DFT results

SevenNet-l3i5 (machine-learned potential) predicts that CaRh2O4 (space group Fd-3m, no. 227) (+4.5% uniaxial strain along [111]) has an energy relative to the unstrained cell of 9.948 meV/atom and a uniaxial stress, positive in tension of 5.610 GPa.

GFN1-xTB (tight binding) predicts that GeSi5 (space group I-4m2, no. 119) (-2.25% biaxial strain in the (001) plane) has an energy relative to the unstrained cell of 9.484 meV/atom and a mean in-plane stress, positive in tension of -3.091 GPa.